Computed values

crystal; space group; method; result
V2GaO4; C2/c; r2SCAN+U; lead of the best altermagnetic order over the best other -23.5 meV per magnetic atom
Cu2CaO3; Pmmn; r2SCAN+U; formation energy -1.62 eV per atom